Relaxed structures from a DFT study of these cases:
- an O vacancy with added N near the interface of monoclinic HfO2(001) on amorphous SiO2
- an O vacancy near the interface of monoclinic HfO2(001) on amorphous SiO2

They can include metastable forms and reference structures, such as a clean host or a free molecule. Learned potentials proposed many of the starting structures, and made any amorphous part.

A periodic cell (Hf50NO177Si39, charge -1), relaxed in r2SCAN:
267
Lattice="11.4649 0 0 0.1224 11.5557 0 0 0 26.6217" pbc="T T T"
O 10.501 1.84 0.123
O 0.541 4.084 0.066
O 2.885 8.64 0.104
O 7.943 8.834 0.125
O 3.455 11.317 0.095
O 1.167 6.737 0.205
O 6.166 4.158 0.305
O 2.779 2.295 0.51
O 9.655 5.301 0.545
O 0.593 9.318 0.518
O 7.456 0.258 0.629
Hf 5.683 11.404 0.707
O 5.458 7.012 0.781
Hf 3.546 6.781 0.985
Hf 10.003 9.019 0.995
Hf 0.788 2.236 1.242
Hf 7.767 4.494 1.254
Hf 9.128 0.787 1.419
Hf 4.738 3.19 1.391
Hf 0.145 5.588 1.601
Hf 2.418 10.098 1.565
Hf 6.833 7.986 1.698
O 1.209 0.321 1.791
O 8.326 2.693 1.817
O 3.624 4.891 1.756
O 5.872 9.73 1.901
O 10.646 7.36 2.014
O 5.484 1.447 2.361
O 10.142 10.691 2.41
O 7.762 6.165 2.476
O 0.925 3.778 2.555
O 3.308 8.362 2.579
O 8.628 8.671 2.734
O 10.83 1.748 2.761
O 6.306 4.021 2.829
O 1.708 6.28 2.817
O 3.876 10.969 2.78
O 3.546 2.848 3.225
O 10.348 5.123 3.249
O 8.152 0.563 3.291
O 1.256 9.736 3.274
O 5.907 7.587 3.515
Hf 0.232 0.007 3.677
Hf 7.163 2.304 3.705
Hf 2.638 4.62 3.713
Hf 9.513 6.979 3.735
Hf 4.857 9.359 3.768
Hf 3.991 1.058 4.04
Hf 1.795 7.94 4.149
Hf 8.686 10.307 4.116
Hf 10.88 3.359 4.18
Hf 6.338 5.689 4.194
O 1.958 0.76 4.439
O 8.876 3.037 4.52
O 4.339 5.393 4.477
O 6.674 10.039 4.464
O 11.252 7.561 4.577
O 5.882 1.322 5.033
O 1.332 3.642 5.107
O 8.245 5.935 5.13
O 10.57 10.56 5.057
O 3.668 8.256 5.167
O 11.181 1.477 5.362
O 6.624 3.786 5.391
O 2.083 6.087 5.421
O 8.975 8.397 5.38
O 4.397 10.734 5.361
O 3.611 2.067 5.884
O 1.385 9.006 5.921
O 8.303 11.311 5.932
O 10.519 4.389 5.975
O 5.977 6.588 6.064
Hf 1.62 1.739 6.317
Hf 6.304 10.961 6.32
Hf 8.498 4.055 6.373
Hf 3.945 6.359 6.397
Hf 10.874 8.628 6.365
Hf 9.931 0.419 6.739
Hf 5.333 2.745 6.726
Hf 0.797 5.066 6.81
Hf 7.722 7.348 6.811
Hf 3.133 9.659 6.77
O 4.384 4.53 7.135
O 6.739 9.125 7.101
O 2.227 11.485 7.126
O 9.007 2.247 7.153
O 11.351 6.865 7.246
O 6.231 1.052 7.654
O 1.67 3.354 7.71
O 10.913 10.281 7.657
O 8.605 5.647 7.786
O 4.024 7.966 7.763
O 0.135 1.277 7.982
O 7.033 3.621 8.001
O 2.475 5.927 8.049
O 9.377 8.192 8.029
O 4.809 10.515 7.95
O 8.833 0.079 8.513
O 4.246 2.398 8.505
O 2.018 9.293 8.509
O 11.188 4.709 8.644
O 6.694 7.036 8.681
Hf 7.93 1.875 8.929
Hf 1.136 11.116 8.941
Hf 3.347 4.21 8.99
Hf 5.686 8.808 8.972
Hf 10.268 6.522 9.091
Hf 4.716 0.598 9.315
Hf 0.194 2.885 9.41
Hf 9.397 9.834 9.369
Hf 7.129 5.21 9.457
Hf 2.529 7.574 9.486
O 7.416 9.516 9.729
O 5.121 4.894 9.84
O 2.765 0.091 9.86
O 9.665 2.405 9.903
O 0.57 7.117 9.935
O 6.588 0.854 10.237
O 11.281 10.127 10.21
O 2.042 3.204 10.298
O 9.004 5.39 10.428
O 4.457 7.717 10.362
O 7.369 3.304 10.541
O 5.171 10.233 10.543
O 0.524 0.988 10.579
O 2.857 5.617 10.627
O 9.736 7.92 10.706
O 4.325 1.705 11.021
O 2.132 8.947 11.135
O 8.989 10.978 11.104
O 11.27 3.859 11.28
O 6.745 6.134 11.49
Hf 9.231 3.611 11.619
Hf 4.733 5.951 11.618
Hf 7.085 10.436 11.637
Hf 2.405 1.154 11.672
Hf 0.141 8.291 11.717
Hf 10.634 0.007 11.826
Hf 6.127 2.204 11.812
Hf 1.58 4.604 12.016
Hf 3.863 9.589 11.983
O 5.046 3.934 12.447
Hf 8.463 7.003 12.363
O 7.678 8.754 12.36
O 1.49 6.91 12.536
O 10.964 9.855 12.712
O 7.236 0.671 12.797
O 9.66 1.647 12.827
O 2.565 2.936 12.833
N 3.404 11.354 12.834
O 4.016 7.757 12.991
O 0.721 0.594 13.142
O 7.635 3.071 13.059
O 9.399 4.922 13.112
O 5.62 10.337 13.131
O 3.312 5.424 13.236
O 10.514 7.073 13.167
Si 4.04 3.172 13.512
O 4.838 1.714 13.551
Si 8.236 1.673 13.636
Si 2.737 6.908 13.566
O 0.53 4.809 13.666
Si 10.631 5.591 13.944
Si 4.811 11.477 14.045
O 1.576 9.712 14.245
O 8.076 6.903 14.343
Si 0.887 11.216 14.455
O 3.891 3.623 15.015
O 2.284 7.329 15.068
O 10.85 10.992 15.093
O 5.884 0.313 15.199
O 8.127 1.563 15.244
O 4.016 10.636 15.245
O 10.439 5.404 15.547
Si 1.528 8.691 15.523
O 8.887 9.138 15.535
O 1.649 0.325 15.658
Si 8.186 7.665 15.738
O 11.418 8.513 15.831
Si 10.324 9.722 15.965
Si 6.728 1.295 16.101
Si 2.915 10.932 16.348
O 5.965 2.717 16.407
O 6.717 7.807 16.383
Si 4.566 3.529 16.461
O 2.247 9.484 16.751
O 4.752 5.074 16.885
O 9.002 6.915 16.96
Si 10.229 5.877 17.072
O 3.448 2.823 17.385
O 10.268 10.207 17.494
O 3.354 0.159 17.643
O 7.079 0.681 17.569
O 0.104 6.605 17.62
O 4.514 7.645 17.646
Si 6.021 8.258 17.75
O 6.208 9.842 17.86
Si 4.144 6.096 17.973
O 2.561 5.943 18.136
O 9.976 4.697 18.205
Si 3.02 1.594 18.321
Si 6.955 11.041 18.639
O 1.443 1.647 18.655
Si 1.161 6.353 18.803
Si 10.017 10.528 19.037
O 6.616 7.646 19.152
O 8.409 10.646 19.278
O 10.676 0.331 19.422
O 4.877 5.672 19.352
O 3.926 1.733 19.644
Si 10.665 4.358 19.664
O 0.611 5.15 19.733
O 1.317 7.687 19.683
Si 0.324 1.431 19.806
O 5.919 11.392 19.834
O 10.956 2.801 19.936
O 10.692 9.35 19.94
Si 6.103 6.426 20.074
O 7.34 5.434 20.328
O 1.766 10.12 20.445
Si 0.684 8.904 20.508
Si 4.777 0.792 20.634
O 9.758 4.833 20.924
O 1.123 0.995 21.176
O 3.636 -0.001 21.515
O 5.777 1.729 21.482
O 5.49 6.847 21.529
Si 8.295 4.992 21.554
Si 2.154 11.244 21.561
O 5.2 4.211 22.005
O 7.719 3.57 22.143
O 0.522 8.481 22.07
Si 6.21 2.993 22.361
Si 5.033 5.715 22.595
O 8.28 6.163 22.703
O 1.696 10.621 23.013
O 3.541 5.855 23.135
Si 0.739 9.341 23.42
O 6.039 2.453 23.888
O 5.996 5.819 23.892
Si 7.393 6.59 24.011
O 10.772 9.815 23.977
O 10.113 0.705 24.35
O 7.12 8.156 24.271
O 11.246 2.978 24.431
O 1.709 4.682 24.371
O 8.273 10.407 24.515
O 3.52 1.425 24.591
Si 3.218 5.179 24.583
O 1.346 8.418 24.602
O 10.71 5.496 24.769
Si 9.799 10.767 24.823
Si 4.8 2.421 24.903
O 4.139 3.885 24.938
Si 0.336 4.356 25.08
Si 11.093 1.605 25.222
O 8.15 6.016 25.33
Si 7.271 9.404 25.314
O 1.123 1.043 25.672
O 3.451 6.215 25.74
O 5.939 10.189 25.735
Si 9.694 6.215 25.795
Si 2.755 1.083 25.984
O 10.142 7.727 26.012
Si 1.385 8.221 26.202
O 5.218 1.826 26.371
O 9.971 10.769 26.44

A periodic cell (Hf50NO177Si39, net moment 1 μB), relaxed in r2SCAN:
267
Lattice="11.4649 0 0 0.1224 11.5557 0 0 0 26.6217" pbc="T T T"
O 10.48 1.832 0.104
O 0.52 4.08 0.054
O 2.87 8.646 0.09
O 7.926 8.837 0.116
O 3.44 11.319 0.097
O 1.169 6.73 0.207
O 6.137 4.165 0.309
O 2.766 2.295 0.516
O 9.629 5.296 0.533
O 0.576 9.306 0.515
O 7.442 0.253 0.623
Hf 5.668 11.403 0.689
O 5.451 7.015 0.755
Hf 3.541 6.782 0.942
Hf 9.983 9.016 0.98
Hf 0.767 2.232 1.225
Hf 7.745 4.493 1.248
Hf 9.111 0.788 1.406
Hf 4.712 3.194 1.393
Hf 0.12 5.584 1.586
Hf 2.392 10.096 1.556
O 3.594 4.903 1.749
Hf 6.812 7.992 1.686
O 1.176 0.312 1.779
O 8.296 2.688 1.815
O 5.841 9.731 1.895
O 10.621 7.356 2.009
O 5.46 1.446 2.372
O 10.117 10.691 2.403
O 0.899 3.774 2.542
O 7.734 6.167 2.469
O 3.276 8.352 2.57
O 10.8 1.747 2.744
O 8.602 8.671 2.731
O 6.282 4.022 2.831
O 1.655 6.273 2.835
O 3.841 10.966 2.787
O 3.532 2.858 3.235
O 10.309 5.116 3.232
O 8.127 0.56 3.288
O 1.231 9.736 3.279
O 5.878 7.585 3.504
Hf 0.196 0.004 3.662
Hf 7.13 2.295 3.695
Hf 2.608 4.624 3.702
Hf 9.483 6.973 3.719
Hf 4.823 9.354 3.757
Hf 3.959 1.056 4.034
Hf 1.761 7.936 4.139
Hf 8.652 10.305 4.107
Hf 10.848 3.356 4.155
Hf 6.307 5.691 4.18
O 1.921 0.79 4.41
O 8.843 3.031 4.519
O 4.308 5.401 4.476
O 6.638 10.04 4.464
O 11.216 7.554 4.581
O 5.853 1.317 5.049
O 1.296 3.643 5.093
O 8.21 5.934 5.123
O 10.533 10.556 5.056
O 3.636 8.254 5.167
O 11.133 1.475 5.347
O 6.589 3.784 5.396
O 2.055 6.086 5.43
O 8.938 8.394 5.382
O 4.357 10.729 5.36
O 3.58 2.045 5.905
O 1.352 8.982 5.933
O 8.26 11.312 5.934
O 10.485 4.395 5.957
O 5.945 6.591 6.062
Hf 1.578 1.739 6.288
Hf 6.262 10.971 6.31
Hf 8.47 4.047 6.358
Hf 3.918 6.362 6.388
Hf 10.839 8.629 6.354
Hf 9.877 0.431 6.73
Hf 5.301 2.751 6.723
Hf 0.76 5.067 6.785
Hf 7.691 7.347 6.796
Hf 3.097 9.658 6.758
O 4.337 4.529 7.128
O 6.699 9.128 7.094
O 2.127 11.45 7.055
O 8.956 2.248 7.17
O 11.332 6.877 7.264
O 6.191 1.051 7.691
O 1.631 3.359 7.69
O 10.86 10.285 7.661
O 8.572 5.648 7.775
O 3.993 7.962 7.776
O 0.081 1.288 7.955
O 6.997 3.622 8.004
O 9.345 8.19 8.038
O 4.767 10.533 7.951
O 2.438 5.922 8.073
O 8.796 0.092 8.534
O 4.254 2.439 8.538
O 1.996 9.302 8.538
O 11.121 4.707 8.603
O 6.67 7.044 8.686
Hf 5.675 8.825 8.941
Hf 1.09 11.133 8.9
Hf 7.852 1.875 8.959
Hf 3.309 4.212 8.982
Hf 10.232 6.519 9.079
Hf 4.679 0.616 9.323
Hf 0.101 2.889 9.347
Hf 7.12 5.193 9.424
Hf 9.392 9.844 9.355
Hf 2.495 7.564 9.472
O 2.683 0.289 9.689
O 7.395 9.553 9.714
O 5.094 4.938 9.817
O 9.587 2.426 9.894
O 0.554 7.025 9.988
O 11.285 10.121 10.221
O 6.531 0.855 10.344
O 1.939 3.242 10.26
O 8.963 5.396 10.411
O 4.447 7.736 10.383
O 5.124 10.231 10.534
O 0.435 1.023 10.561
O 7.279 3.312 10.579
O 2.863 5.605 10.697
O 9.725 7.93 10.722
O 4.241 1.716 11.058
O 8.994 10.955 11.116
O 11.161 3.901 11.216
O 2.13 8.824 11.163
O 6.743 6.144 11.486
Hf 2.297 1.294 11.566
Hf 9.12 3.599 11.609
Hf 4.776 5.975 11.556
Hf 7.082 10.456 11.611
Hf 0.133 8.263 11.733
Hf 10.755 11.537 11.843
Hf 1.382 4.67 11.916
Hf 6.003 2.14 11.989
Hf 3.903 9.445 11.955
O 7.59 8.747 12.341
Hf 8.46 7.024 12.353
O 4.987 3.971 12.533
N 3.114 11.211 12.485
O 1.488 6.841 12.614
O 11.002 9.833 12.734
O 9.679 1.668 12.818
O 2.468 3.07 12.78
O 7.316 0.574 12.901
O 4.018 7.608 13.008
O 0.762 0.629 13.125
O 7.598 3.014 13.094
O 9.308 4.934 13.1
O 5.523 10.342 13.117
O 10.513 7.042 13.15
Si 3.729 3.747 13.55
O 3.24 5.337 13.525
O 4.941 1.399 13.572
O 0.436 4.746 13.64
Si 8.282 1.651 13.674
Si 2.707 6.88 13.657
Si 10.558 5.558 13.945
O 8.139 6.96 14.347
O 1.634 9.796 14.272
Si 5.226 11.489 14.258
Si 0.923 11.293 14.472
O 3.882 3.3 15.041
O 2.304 7.404 15.125
O 10.877 11.074 15.074
O 4.056 10.849 15.169
O 8.238 1.628 15.299
O 6.234 0.095 15.418
O 8.967 9.193 15.515
O 10.406 5.385 15.55
Si 1.598 8.801 15.573
O 1.666 0.415 15.676
Si 8.272 7.722 15.743
O 11.504 8.652 15.937
Si 10.365 9.826 15.993
Si 6.916 1.289 16.238
Si 2.988 11.074 16.329
O 5.997 2.635 16.432
O 6.803 7.867 16.38
Si 4.608 3.474 16.465
O 4.748 5.076 16.679
O 2.403 9.595 16.739
O 9.102 6.99 16.966
Si 10.285 5.897 17.079
O 3.534 2.926 17.529
O 10.241 10.367 17.494
O 3.478 0.278 17.605
O 0.216 6.571 17.553
O 4.605 7.633 17.6
O 7.233 0.732 17.727
Si 6.101 8.277 17.758
Si 4.237 6.07 17.867
O 6.301 9.863 17.898
O 2.661 5.939 18.121
O 10.019 4.748 18.238
Si 3.1 1.645 18.396
O 1.518 1.634 18.698
Si 7.037 11.037 18.735
Si 1.253 6.362 18.77
O 6.679 7.632 19.145
Si 10.071 10.568 19.075
O 5.053 5.56 19.166
O 8.474 10.624 19.39
O 10.727 0.361 19.495
O 1.407 7.717 19.622
O 3.991 1.717 19.726
Si 10.73 4.396 19.689
O 0.675 5.196 19.73
Si 0.391 1.454 19.854
O 11.045 2.84 19.943
O 10.788 9.348 19.874
O 5.957 11.354 19.895
Si 6.166 6.367 20.009
O 7.414 5.413 20.325
Si 0.766 8.911 20.479
O 1.834 10.142 20.457
Si 4.838 0.766 20.712
O 9.825 4.843 20.96
O 1.19 1.014 21.22
O 5.44 6.769 21.415
O 5.87 1.684 21.539
Si 8.351 4.997 21.574
Si 2.202 11.246 21.602
O 3.811 11.543 21.589
O 5.226 4.16 21.977
O 0.567 8.476 22.035
O 7.764 3.585 22.18
Si 6.263 2.983 22.39
Si 5.026 5.673 22.533
O 8.304 6.189 22.698
O 1.707 10.608 23.032
O 3.537 5.806 23.086
Si 0.741 9.324 23.402
O 5.993 5.829 23.822
O 6.063 2.476 23.924
O 10.762 9.794 23.94
Si 7.384 6.598 23.989
O 10.123 0.687 24.327
O 7.1 8.16 24.26
O 11.234 2.975 24.415
O 1.696 4.687 24.364
O 8.268 10.403 24.5
O 3.525 1.427 24.594
Si 3.211 5.175 24.553
O 1.324 8.395 24.592
O 10.69 5.489 24.759
Si 9.8 10.751 24.799
Si 4.801 2.43 24.911
O 4.129 3.888 24.938
Si 0.321 4.353 25.065
Si 11.083 1.601 25.205
O 8.124 6.015 25.316
Si 7.26 9.407 25.3
O 1.117 1.056 25.671
O 3.449 6.233 25.694
O 5.929 10.195 25.722
Si 9.668 6.207 25.781
Si 2.749 1.088 25.981
O 10.125 7.717 26.008
Si 1.37 8.214 26.193
O 5.205 1.83 26.383
O 9.967 10.755 26.418

A periodic cell (Hf50NO177Si39, charge +3), relaxed in r2SCAN:
267
Lattice="11.4649 0 0 0.1224 11.5557 0 0 0 26.6217" pbc="T T T"
O 10.475 1.869 0.115
O 0.525 4.108 0.061
O 2.896 8.664 0.107
O 7.929 8.857 0.109
O 3.433 11.341 0.113
O 1.196 6.76 0.217
O 6.125 4.171 0.318
O 2.777 2.317 0.533
O 9.624 5.327 0.535
O 0.597 9.332 0.519
O 7.448 0.267 0.642
Hf 5.678 11.412 0.636
O 5.481 7.006 0.771
Hf 3.564 6.792 0.906
Hf 9.996 9.04 0.956
Hf 0.771 2.263 1.216
Hf 7.741 4.522 1.236
Hf 9.121 0.814 1.397
Hf 4.701 3.203 1.378
Hf 0.127 5.613 1.569
Hf 2.401 10.118 1.556
Hf 6.822 8.029 1.67
O 1.187 0.341 1.807
O 8.287 2.716 1.822
O 3.59 4.924 1.772
O 5.812 9.746 1.887
O 10.635 7.387 2.021
O 5.462 1.484 2.391
O 10.128 10.723 2.423
O 7.746 6.196 2.479
O 0.905 3.802 2.554
O 3.278 8.373 2.593
O 8.608 8.704 2.726
O 10.809 1.78 2.757
O 6.286 4.064 2.84
O 3.83 10.993 2.825
O 1.64 6.298 2.861
O 10.318 5.142 3.242
O 8.14 0.591 3.303
O 3.524 2.872 3.268
O 1.231 9.756 3.294
O 5.892 7.612 3.521
Hf 0.206 0.024 3.65
Hf 7.126 2.317 3.665
Hf 2.613 4.647 3.688
Hf 9.492 6.994 3.691
Hf 4.82 9.368 3.745
Hf 3.967 1.076 4.038
Hf 10.855 3.383 4.141
Hf 1.765 7.957 4.126
Hf 8.665 10.332 4.08
Hf 6.309 5.721 4.16
O 1.932 0.8 4.465
O 8.842 3.081 4.516
O 4.312 5.427 4.504
O 6.644 10.081 4.453
O 11.218 7.581 4.603
O 5.854 1.335 5.064
O 1.302 3.655 5.124
O 8.206 5.951 5.135
O 10.539 10.567 5.08
O 3.637 8.258 5.194
O 11.134 1.493 5.362
O 6.571 3.79 5.411
O 8.932 8.416 5.382
O 4.356 10.731 5.387
O 2.054 6.106 5.453
O 8.272 11.328 5.946
O 3.6 2.047 5.992
O 10.494 4.423 5.981
O 1.358 9.028 5.955
O 5.954 6.599 6.097
Hf 1.589 1.766 6.285
Hf 8.476 4.085 6.318
Hf 10.842 8.667 6.33
Hf 6.277 11.009 6.265
Hf 3.93 6.382 6.373
Hf 9.894 0.442 6.701
Hf 5.327 2.777 6.73
Hf 3.095 9.678 6.748
Hf 0.765 5.101 6.77
Hf 7.705 7.381 6.762
O 8.951 2.26 7.138
O 6.687 9.156 7.096
O 2.168 11.492 7.149
O 4.311 4.516 7.165
O 11.341 6.917 7.285
O 6.169 1.075 7.692
O 1.647 3.402 7.74
O 10.889 10.319 7.699
O 8.591 5.698 7.793
O 4.002 7.996 7.807
O 0.091 1.322 7.973
O 7.012 3.667 8.001
O 9.344 8.245 8.038
O 4.762 10.563 7.982
O 2.446 5.981 8.087
O 8.816 0.12 8.548
O 11.146 4.758 8.644
O 2.002 9.332 8.587
O 6.696 7.098 8.714
O 4.314 2.458 8.806
Hf 7.88 1.891 8.876
Hf 5.704 8.85 8.907
Hf 1.068 11.146 8.908
Hf 3.307 4.241 8.976
Hf 10.248 6.575 9.057
Hf 4.67 0.544 9.314
Hf 0.087 2.924 9.313
Hf 7.148 5.253 9.381
Hf 2.494 7.582 9.436
Hf 9.393 9.867 9.358
O 7.391 9.623 9.721
O 5.115 5.043 9.77
O 2.654 0.298 9.875
O 9.574 2.519 9.857
O 0.584 7.08 10.011
O 6.502 0.933 10.279
O 1.965 3.18 10.319
O 11.265 10.149 10.277
O 8.977 5.431 10.445
O 4.419 7.823 10.452
O 0.322 1.063 10.591
O 7.291 3.363 10.555
O 5.145 10.25 10.559
O 2.871 5.593 10.682
O 9.737 7.967 10.709
O 11.187 3.896 11.242
O 8.945 11.002 11.166
O 2.128 9.003 11.256
O 4.298 1.195 11.533
Hf 4.795 6.001 11.522
O 6.75 6.137 11.518
Hf 2.083 1.424 11.55
Hf 9.172 3.673 11.59
Hf 7.059 10.455 11.626
Hf 0.133 8.287 11.749
Hf 6.159 2.296 11.806
Hf 1.369 4.737 11.924
Hf 3.926 9.387 11.923
Hf 10.707 11.495 11.91
O 4.892 3.87 12.319
Hf 8.483 7.037 12.344
O 7.604 8.763 12.309
N 3.582 0.158 12.391
O 1.559 6.857 12.581
O 2.425 3.099 12.823
O 10.942 9.803 12.797
O 7.062 0.684 12.884
O 9.598 1.583 12.857
O 4.047 7.618 13.005
O 0.92 0.503 13.092
O 7.572 3.042 13.068
O 9.354 4.895 13.146
O 10.548 7.008 13.084
O 5.5 10.091 13.263
Si 3.745 3.76 13.489
O 3.35 5.345 13.533
O 3.87 0.53 13.684
Si 8.189 1.639 13.67
O 0.491 4.797 13.666
Si 2.749 6.874 13.663
Si 10.586 5.577 13.98
O 1.75 9.7 14.238
O 8.204 6.998 14.313
Si 5.05 11.026 14.501
Si 1.058 11.208 14.491
O 4.281 3.116 14.807
O 2.301 7.31 15.132
O 11.012 11.066 15.087
O 5.892 0.41 15.335
O 8.148 1.539 15.272
Si 1.52 8.673 15.545
O 8.915 9.288 15.455
O 10.439 5.449 15.571
O 4.172 10.217 15.567
O 1.898 0.249 15.654
Si 8.272 7.784 15.712
O 11.394 8.543 15.678
Si 10.369 9.802 15.933
Si 6.843 1.331 16.269
O 6.778 7.879 16.287
Si 4.625 3.396 16.39
Si 2.975 10.782 16.523
O 6.1 2.744 16.563
O 4.538 4.996 16.564
O 2.121 9.43 16.844
O 9.116 7.086 16.931
Si 10.289 5.982 17.103
O 3.489 2.651 17.237
O 4.582 7.559 17.503
O 10.332 10.246 17.458
O 0.213 6.669 17.58
O 7.184 0.619 17.651
Si 6.069 8.215 17.695
O 3.422 0.041 17.764
Si 4.188 6.007 17.808
O 6.246 9.803 17.869
O 2.63 5.911 18.139
O 9.995 4.822 18.223
Si 3.086 1.538 18.341
O 1.512 1.601 18.645
Si 7.012 10.955 18.714
Si 1.243 6.38 18.803
O 5.098 5.455 19.021
O 6.67 7.546 19.049
Si 10.088 10.511 19.034
O 8.477 10.549 19.291
O 10.708 0.336 19.411
O 4.053 1.753 19.6
Si 10.706 4.398 19.663
O 0.648 5.197 19.72
O 1.442 7.711 19.672
Si 0.359 1.442 19.789
O 11.013 2.829 19.824
Si 6.157 6.284 19.926
O 10.794 9.321 19.875
O 5.955 11.331 19.866
O 7.41 5.364 20.297
O 1.824 10.159 20.442
Si 0.775 8.915 20.498
Si 4.843 0.792 20.646
O 9.818 4.807 20.95
O 1.142 1.03 21.169
O 5.38 6.709 21.295
O 3.66 0.063 21.514
O 5.885 1.691 21.474
Si 8.346 4.979 21.559
Si 2.182 11.285 21.568
O 5.211 4.138 21.966
O 0.573 8.505 22.056
O 7.758 3.582 22.189
Si 6.26 2.969 22.365
Si 5.013 5.665 22.477
O 8.312 6.193 22.661
O 1.713 10.658 23.015
O 3.535 5.804 23.063
Si 0.765 9.367 23.408
O 5.99 5.869 23.755
O 6.048 2.433 23.891
Si 7.393 6.608 23.946
O 10.793 9.825 23.977
O 7.126 8.172 24.237
O 10.121 0.72 24.337
O 11.232 3.007 24.421
O 1.716 4.693 24.379
Si 3.234 5.178 24.53
O 8.284 10.426 24.504
O 3.509 1.437 24.598
O 1.363 8.44 24.598
O 10.712 5.527 24.765
Si 9.811 10.783 24.803
Si 4.8 2.427 24.889
O 4.153 3.896 24.934
Si 0.332 4.381 25.063
Si 11.077 1.638 25.209
O 8.126 6.026 25.286
Si 7.277 9.414 25.273
O 1.108 1.101 25.712
O 3.479 6.236 25.68
O 5.941 10.2 25.704
Si 9.663 6.225 25.766
Si 2.747 1.111 25.988
O 10.127 7.734 26.021
Si 1.396 8.244 26.19
O 5.205 1.831 26.374
O 9.969 10.792 26.434
